First-principles data

Calculations on the (11-20) facet of GeSiCSn (P3m1) (3.7 Å thick film) with PBEsol yield a surface energy of 0.84 J/m².
Calculations on the (100) surface of SrZnNF (P4/nmm) (5.5 Å film) with AM05 yield a surface energy of 1.03 J/m².